Computed values

With r²SCAN+D3(BJ), we obtain for a freestanding sheet of WMoS₄ (space group No. 35) (3 layers) a CBM depth below vacuum of 4.23 eV.
With optB88-vdW, we obtain for the (11-20) surface of RbBrF2 (space group R-3m) (4.6 Å film) a CBM depth below vacuum of 3.13 eV.
Calculations on the (010) surface of Li2NbO3 (space group C2/m) (13.2 Å film) with r²SCAN+D3(BJ)-ATM yield a CBM depth below vacuum of 3.03 eV.
Calculations on a freestanding sheet of In₂Ga₂Se₃Te (space group No. 6) (3 layers) with vdW-DF (remark: doubtful) yield a CBM depth below vacuum of 5.23 eV.
Calculations on the (110) surface of ZnGaBi (space group F-43m) (4.6 Å film) with r2SCAN yield a CBM depth below vacuum of 4.06 eV.
Calculations on the (100) surface of MgZn2SSe2 (space group Imm2) (9.9 Å film) with PBEsol yield a CBM depth below vacuum of 3.67 eV.
With r2SCAN, we obtain for a Li₂RaSnSe₄(100) slab (space group No. 121) (3.6 Å film) a CBM depth below vacuum of 3.65 eV.
With HSE06, we obtain for an InGaAl₃Sb₅(010) slab (space group No. 8) (4.4 Å film) a CBM depth below vacuum of 3.51 eV.
With mTASK, we obtain for the (010) surface of Mg3Zn3S5Se (space group Cm) (11.8 Å film) a CBM depth below vacuum of 1.58 eV.
With HSEsol, we obtain for the (010) surface of MgHgZnS3 (space group Imm2) (4.0 Å film) a CBM depth below vacuum of 3.57 eV.
With rVV10, we obtain for a sheet of AlPSiS (space group P3m1) (3 layers) (remark: doubtful) a CBM depth below vacuum of 5.72 eV.
With HSE06, we obtain for a (112̄0)-oriented surface of SrTa₂O₆ (strontium metatantalate) (space group No. 162) (5.3 Å film) a CBM depth below vacuum of 1.72 eV.
Calculations on the (110) surface of Ag2Sn3Se8 (space group C2/m) (13.0 Å film) with HSE06 yield a CBM depth below vacuum of 4.49 eV.
With HISS, we obtain for a (110)-oriented surface of BeO (beryllia) (space group No. 216) (8.1 Å film) a CBM depth below vacuum of 0.91 eV. In experiments on BeO (P63mc), the electron affinity is 1.5 eV.
With HSE06, we obtain for the (110) surface of Cs2KRhCl6 (space group Fm-3m) (14.9 Å film) a CBM depth below vacuum of 3.47 eV.
Calculations on a BeZnS₂(100) slab (space group No. 33) (9.3 Å film) with r²SCAN+D3(BJ) yield a CBM depth below vacuum of 2.69 eV.
Calculations on a freestanding sheet of Ge₂SeTe with SG4 (remark: doubtful) yield a CBM depth below vacuum of 3.41 eV.
With HSE06+D3(BJ), we obtain for a sheet of ZrSHBr (space group R3m) (2 layers) (remark: doubtful) a CBM depth below vacuum of 5.88 eV.
With TASK, we obtain for a Fr₂TeS₂(110) slab (space group No. 36) (19.2 Å film) a CBM depth below vacuum of 1.14 eV.
With HSE12s, we obtain for the (110) surface of wolframite-type ScNbO4 (space group P2/c) (11.0 Å film) a CBM depth below vacuum of 3.04 eV.
With r2SCAN, we obtain for a nickel dopant on a cobalt site in a sheet of AuCoF₆ (1 in 4) a CBM depth below vacuum of 7.50 eV.
Calculations on the (010) surface of RhAsTe (space group P21/c) (6.2 Å film) with PBEsol yield a CBM depth below vacuum of 4.57 eV.
With r²SCAN+D4, we obtain for the (100) surface of Hg3Zn2Te5 (space group Imm2) (8.9 Å film) a CBM depth below vacuum of 3.96 eV.
With vdW-DF3-opt1, we obtain for a sheet of In2PbF4 (space group I4/mmm) (3 layers) a CBM depth below vacuum of 3.54 eV.